First-principles data

Within r²SCAN, an O atom (bonded to 3 In and 1 Zn at 2.07 to 2.27 Å) in underdense amorphous InGaZnO4 of density 4.75 g/cm³ (defect-free, quenched sample 1) (remark: such values missed their lab check; a learned potential made the glass; the sign means little, as η is near 1) is found to have a quadrupole coupling C_Q of ¹⁷O of -3.07 MHz and a field-gradient asymmetry η of 0.95.
A surface Si atom (bonded to H and 2 Si, and to C of the adsorbate; 0.1 Å above the adsorbate-free surface's top heavy atom) beside reacted EtCOOH (inserted into a surface Si-Si bond) on dimerized Si(100) (2×1) with a monolayer of H, one on each dimer atom (coverage 0.85 per nm²) was studied in PBEsol ΔSCF on r2SCAN+rVV10 geometries (remark: other products may be lower), where its core-level Si 2p3/2 binding energy (from the vacuum level of the adsorbate-free surface, calibrated to one measured line) equals 104.35 eV and its core-level Si 2p3/2 binding-energy shift (relative to the substrate's own line) equals 0.36 eV.
the reaction tmm* + O* → CH2C(CH)CH2* + OH* on Ru(0001) (tmm: trimethylenemethane) was studied in harmonic transition-state theory on rev-vdW-DF2 (remark: this method missed its lab check on barriers), where its log10 of the forward rate constant in s⁻¹ (200 °C, per site at unit coverages) equals -5.0, its log10 of the forward rate constant in s⁻¹ (300 °C, per site at unit coverages) equals -1.8, its log10 of the forward rate constant in s⁻¹ (400 °C, per site at unit coverages) equals 0.5 and its log10 of the backward rate constant in s⁻¹ (300 °C, per site at unit coverages) equals 5.2.
Within optB88-vdW//rev-vdW-DF2, the reaction Mo(N(CH3)2)2* + O* → Mo(CH3NCH2)(N(CH3)2)* + OH* on Mo(321) (remark: this method puts whole depositions too far uphill) is found to have a reaction energy (each species adsorbed separately) of -0.09 eV.
Within transition-state theory on optB88-vdW//r2SCAN+rVV10, (cyclopentadienyl)tris(dimethylamido)hafnium adsorbed on a full inhibitor layer of 2,2,6,6-tetramethyl-3,5-heptanedione (enol) (bound by Hthd + OH* → C11H19O2* + H2O; 1.4 per nm²) on amorphous SiO2 with 4.1 OH/nm² (1.45 nm² cell) (remark: not checked against measurements; one patch of a glass that a learned potential made; the reference layer relaxed to a lower form; the slab has a lower form; with estimated vibrations) is found to have a Arrhenius activation energy of molecular desorption (250 °C) of 1.10 eV, a log10 of the rate constant of molecular desorption in s⁻¹ (150 °C) of 6.0, a log10 of the rate constant of molecular desorption in s⁻¹ (250 °C) of 8.5 and a log10 of the rate constant of molecular desorption in s⁻¹ (350 °C) of 10.2.
Within GGA-PBEsol, randomly placed O atoms on C sites in TaC in Fm-3m (2.9 per 100 lattice sites, or 6% of the C sites) is found to have a shortest distance from O to the nearest O of 2.94 Å, a shortest distance from O to the nearest C of 3.04 Å, a shortest distance from O to the nearest Ta of 2.18 Å, a shortest distance from C to the nearest C of 3.08 Å, a shortest distance from C to the nearest Ta of 2.07 Å and a shortest distance from Ta to the nearest Ta of 2.95 Å.
RhCl(PF3)2 + CH3CH2I → Rh(C2H5)ClI(PF3)2 (gas phase, oxidative addition) was studied in ωB97M-V//ωB97X-D3(BJ) (remark: this method missed its lab check on activation energies; backside and radical paths weren't searched), where its activation enthalpy at 298 K (from separated reactants, singlet path) equals 5.2 kJ/mol.
the F⁻ + SiHBr2⁺ ion-pair channel of gas-phase SiHFBr2 under electron impact was studied in PBE0-D3(BJ)//ωB97X-D3(BJ) (remark: not checked against measurements), where its thermochemical threshold energy at 0 K equals 10.72 eV.
A substitutional rhodium impurity at the zirconium site (RhZr) in monoclinic ZrO2 in P21/c, #14 (net spin 1 μB at charge 0 and 0 μB at charge -1) was studied in r²SCAN (remark: the host also self-traps holes; such energies were too low in their lab check), where its vertical emission energy if radiative (hole capture at charge -1) equals 0.65 eV and its vertical photoionization energy (hole release from charge 0) equals 2.10 eV.
Within rev-vdW-DF2, the surface reaction Al(CH3)3F(ads) + TaF4(ads) → Al(CH3)2F(ads) + Ta(CH3)F4(ads) on Al-terminated Al3Ta(110) (remark: the saddle is only one stage's, and another may be higher; DFT didn't follow the whole path) is found to have a Al-C distance in the transition state (breaking bond) of 3.60 Å, a C-Ta distance in the transition state (forming bond) of 2.22 Å, a magnitude of the transition state's imaginary frequency (rigid slab) of 59 cm-1, a net Bader charge on the adsorbate in the transition state of -2.28 e and a zero-point correction to the forward barrier of 0.06 eV.
Ag on Si's site in β-Si3N4 in P63/m (net spin 3 μB at charge 0 and 2 μB at charge -1) was studied in HISS (remark: such values missed their lab check), where its relaxation energy (charge 0, from the geometry of charge -1) equals 0.69 eV, its Huang Rhys factor (charge 0, from the geometry of charge -1) equals 8.6, its effective phonon energy (charge 0, along the 0/-1 configuration coordinate) equals 69 meV, its relaxation energy (charge -1, from the geometry of charge 0) equals 0.78 eV, its Huang Rhys factor (charge -1, from the geometry of charge 0) equals 8.8 and its effective phonon energy (charge -1, along the 0/-1 configuration coordinate) equals 78 meV.
Nitrogen hopping between interstitial positions in Al3 Ru2 in I4/mmm, #139 (in the fastest direction, within the (001) plane) was studied in r2SCAN + harmonic transition-state theory (remark: not checked against measurements; reaching this path from the most stable site may cost more), where its log10 of the diffusivity in m²/s (100 °C) equals -24.8, its log10 of the diffusivity in m²/s (400 °C) equals -16.5, its log10 of the diffusivity in m²/s (800 °C) equals -12.7, its activation energy of diffusion (Arrhenius slope at 400 °C) equals 1.38 eV and its log10 of the diffusion prefactor D0 in m²/s (400 °C) equals -6.2.
A molybdenum interstitial defect (Mo_i) in monoclinic As2Se3 in P21/c, #14 was studied in r2SCAN+rVV10 (remark: this charge state isn't settled), where its distance from the Mo atom to its nearest neighbour, Se (charge 0) equals 2.32 Å.
Within DLPNO-CCSD(T)/CBS//B3LYP-D4 plus ωB97M-V/SMD solvation, the aqueous cleavage of the Si-Si bond of Si(OH)2F-SiH3 (a cluster model of silicon) by HF (3 further explicit waters, etchant at 1 mol/L, associative path) (remark: this method missed its lab check) is found to have a Gibbs energy of the reactant complex relative to the separated reactants (25 °C) of 24.6 kJ/mol, a Gibbs energy of the first transition state relative to the separated reactants (Si-F forms and 2 H transfers, 25 °C) of 46.3 kJ/mol, a Gibbs energy of the intermediate relative to the separated reactants (adduct, 25 °C) of 31.3 kJ/mol, a Gibbs energy of the second transition state relative to the separated reactants (Si-Si breaks and 3 H transfers, 25 °C) of 92.7 kJ/mol and a Gibbs energy of the product complex relative to the separated reactants (25 °C) of -116.1 kJ/mol.
wurtzite ZnO with Be on 25% of the cation sites ((0001) film at 0% biaxial strain, one quasi-random Zn36Be12O48 cell, single domain) was studied in GGA-PBEsol (remark: not checked against measurements), where its elastic constant C11 equals 234 GPa, its elastic constant C12 equals 125 GPa, its elastic constant C13 equals 109 GPa, its elastic constant C33 equals 245 GPa and its elastic constant C44 equals 49 GPa.
a free-standing (111) slab of polar orthorhombic (Pca21) HfO2 with 5 cation layers (polar axis c, with 2 H2O taken up on each face and 1 × (H⁺ taken off on the positive face and H⁺ added on the negative face) per 45 Å² cell) was studied in PBEsol on r2SCAN+rVV10 geometries (remark: not checked against measurements), where its surface energy (mean of both faces, relative to the crystal and free H2O at 0 K) equals 0.30 J/m², its energy relative to the bulk monoclinic (P21/c) phase and free H2O at 0 K equals 144.3 meV per cation, its energy of the crystal that it was cut from relative to the bulk monoclinic (P21/c) phase equals 60.0 meV per cation and its energy change from the bare film (per cell, taking up H2O, negative if favorable) equals -6.287 eV.
the gas-phase EI fragmentation pathway ZrF(OH)2 + e⁻ → [ZrF(OH)]⁺ + OH + 2e⁻ was studied in B2GP-PLYP-D3(BJ)//ωB97X-D3(BJ) (remark: not checked against measurements), where its thermochemical threshold energy at 0 K equals 12.43 eV.
Within HSE06 ΔSCF on r2SCAN+rVV10 geometries, a surface O atom (bonded to 3 Ti; 1.1 Å below the surface's top heavy atom; one of 12 alike) of bare r-TiO2(110) (rutile phase) is found to have a core-level O 1s binding energy (from the vacuum level, calibrated to one measured line) of 536.21 eV and a core-level O 1s binding-energy shift (relative to the substrate's own line) of 0.07 eV.
Off-center N on the Si site in Si3 W5 in I4/mcm, #140 (the 4a Si site) was studied in PBEsol + defect scattering theory (remark: not checked against measurements; spin-orbit coupling would change it), where its residual resistivity in the dilute limit (averaged over directions) equals 52.5 μΩ cm per at.%.
Within HSE, a substitutional carbon impurity at the nitrogen site (CN) in hexagonal GaN (remark: a charge may not be stable; not checked against measurements) is found to have a highest stable charge of 1 e and a lowest stable charge of -1 e.
lone zirconium atom on a free-standing one-layer h-BN membrane with a 21.8° pentagon/heptagon tilt grain boundary of the B-B bonded type was studied in RPBE on r2SCAN+rVV10 geometries (remark: the same calculation in r2SCAN+rVV10 missed its lab check), where its binding energy (at its deepest site, against the free atom, positive if bound) equals 1.42 eV, its energy relative to the free atom (at the transition state for passing through) equals 1.50 eV, its energy relative to an adatom on the pristine sheet (at its deepest site) equals -0.95 eV and its energy relative to an adatom on the pristine sheet (at the transition state for passing through) equals 1.97 eV.
Within PBEsol + SOC + Landauer transport, the fcc Ir(111) / Rh2Si-terminated MnP-type RhSi(101) junction (listed from the bottom up, matched at 12:3 surface cells, strained by up to 1.8%, close-packed rows parallel) (remark: the same calculation in r2SCAN missed its lab check on sharp joins of pure metals; an idealized interface; may not be converged; sensitive to the cell, as the crystal has few channels) is found to have a specific resistance of 5.84 fΩ m², a mean electron reflection probability (incident from the lower Ir) of 93.6 %, a mean electron reflection probability (incident from the upper RhSi) of 40.7 % and a Landauer conductance per area of 0.1151 ×10¹⁵ S/m².
Within transition-state theory on rev-vdW-DF2//r2SCAN+rVV10, the reaction [C6H5N]H* + MoO2Cl2 → [C6H5N]MoO2Cl* + HCl at a full inhibitor layer of aniline (bound by aniline + OH* → C6H6N* + H2O; 4.5 per nm²), less one molecule per cell, on amorphous Al2O3 with 7.2 OH/nm² (1.11 nm² cell, gas at 10 Pa) (remark: not checked against measurements; one patch of a glass that a learned potential made; the slab has a lower form; with estimated vibrations) is found to have a log10 of the net rate per site in s⁻¹, ignoring competing reactions (250 °C) of -3.5, a log10 of the net rate per site in s⁻¹, ignoring competing reactions (400 °C) of -3.0 and a log10 of the net rate per site in s⁻¹, ignoring competing reactions (550 °C) of -2.6.
carbon substituting for a single rhodium atom 0.8 Å beneath the silicon-terminated (011) surface of RhSi in the MnP structure (axes b < a < c, C relaxes off the site) was studied in rev-vdW-DF2 (remark: this method missed its lab check on pure metals), where its substitution energy (C taken from gaseous CH4 minus 2 H2, Rh returned to solid Rh) equals 4.82 eV.
A Zn atom (bonded to 3 O; to 4 O without the defect; 1.82 Å from the defect) at an O vacancy (charge 0; the missing O was bonded to 4 Zn; nearest metals Zn at 1.7 Å, Zn at 1.8 Å, Zn at 2.0 Å, Zn at 2.1 Å and Zn at 2.8 Å) in amorphous In-Ga-Zn oxide (In:Ga:Zn = 1:1:4) was studied in HSE06 on r2SCAN geometries (remark: such values missed their lab check; a learned potential made the glass), where its quadrupole coupling C_Q of ⁶⁷Zn equals 17.9 MHz.
Within PBEsol on rescaled r2SCAN geometries (VASP), Hf on Si's site at the double Shockley stacking fault (6,2) on (0001) in SiC in P63mc (4H polytype, Zhdanov numbers counted towards the Si face, charge 0, relative to its cubic site in the bulk) (remark: not checked against measurements) is found to have a site energy (0.9 Å from the fault's middle towards the anion face, in cubic stacking) of 0.156 eV, a site energy (1.6 Å from the fault's middle towards the cation face, in cubic stacking) of 0.156 eV and a site energy (4.1 Å from the fault's middle towards the cation face, in cubic stacking) of 0.152 eV.
the Σ9 (114)[1-10] symmetric tilt grain boundary in CsCl-type IrAl was studied in r²SCAN, where its radius of the largest interstitial hole, to the nearest nucleus equals 2.15 Å.
Within r2SCAN+rVV10, wz-AlN with In on 25% of all cation sites, ordered into alternate cation layers along c (stress-free, Al36In12N48 cell, single domain) is found to have a clamped-ion piezoelectric constant e33 of -0.57 C/m², an internal-strain part of the piezoelectric constant e33 of 1.75 C/m² and a clamped-ion elastic constant C33 of 445 GPa.
Within r²SCAN, Sb migration along the Σ5 (310)[001] symmetric tilt grain boundary in fcc Cu (remark: this method missed its lab check) is found to have a segregation energy from its most stable site in bulk Cu (negative if bound) of -1.00 eV.
Within rev-vdW-DF2, IrF4 adsorbed on the Ir (211) facet (remark: this method missed its lab check on binding energies; some starts fell apart, so it may be short-lived) is found to have a harmonic free energy of adsorption at 10 Pa (200 °C) of -1.98 eV, a harmonic free energy of adsorption at 10 Pa (300 °C) of -1.71 eV and a harmonic free energy of adsorption at 10 Pa (400 °C) of -1.45 eV.
Within LC-ωPBE-D3(BJ)/SMD//B3LYP-D4, the reaction H2O + Sc(OH)2(NHSc(OH)2(H2O))(H2O) → Sc(OH)2(NH2)(H2O) + Sc(OH)3(H2O) in water (undissociated molecules at 1 mol/L in pure water, no explicit solvent) (remark: checked against only a few measurements) is found to have a Gibbs energy of reaction at 25 °C of -44.9 kJ/mol.
Within rev-vdW-DF2, the 1,3-cyclohexadiene/Co(0001) adsorption system (chd: 1,3-cyclohexadiene) (remark: this method missed its lab check) is found to have an adsorption energy (negative if bound) of -1.77 eV and a formation energy (against CH4(g) and H2(g)) of 4.78 eV.